DFT results

crystal, symmetry, case, method, result, experiment
SnO₂, "I4̄2d, no. 122", -, HSE06 hybrid DFT, calculated density 3.579 g/cm^3; mean nearest-neighbour (NN) spacing 1.932 Å; unit-cell edge length a 5.808 Å; lattice parameter c 8.291 Å; average Sn-site bond length (4 nearest neighbors) 1.932 Å, "SnO2 (tetragonal, P42/mnm): density = 6950 kg/m³ (293 K)"
CSe₂, "Pa3̄, no. 205", at 0.5 GPa, HSE06+D3, enthalpy relative to the Cmce phase 7.190 meV atom⁻¹, -
HfAg₂SeO₆, "R3, no. 146", lattice fixed to that of Ag₂HfTeO₆, r2SCANh, threshold energy for strong absorption (10 per micrometer) 3.038 eV; spectral reflectance at 589 nm 14.91 %; refractive index at 589 nm 2.248; 589 nm extinction coefficient 0.134; refractive index at 193 nm 2.127; 193 nm extinction coefficient 0.464, -
MnFeCo3Ni3, Cmmm, -, DFT (PBEsol), energy relative to the ordered C2/m structure 1.541 meV atom⁻¹; Hill-averaged Poisson ratio 0.260; isotropic aggregate VP 6.035 km s⁻¹; transverse sound velocity vt of the polycrystalline aggregate 3.438 km s⁻¹; ΘD (elastic) 518.3 K, -
La₄PTe₂O, "P2/m, no. 10", -, MACE-MPA-0 (machine-learned potential), lowest optical phonon frequency at Γ (imaginary shown as negative) 51.10 1/cm, -
ordered MgS₀.₅Se₀.₅, "Fmmm, no. 69", -, r2SCAN meta-GGA, calculated density 3.499 g/cm^3; mean nearest-neighbour (NN) spacing 2.627 Å; unit-cell edge length a 7.536 Å; lattice constant b 10.66 Å; lattice parameter c 15.09 Å, -
Nb₃Al₄C₆, "R3̄m, no. 166", -, r2SCAN meta-GGA, V/N 11.3 A^3/atom, -
ZnCu₂LiSc₄, "R3̄m, no. 166", -, r2SCAN meta-GGA, V/N 18.0 A^3/atom, -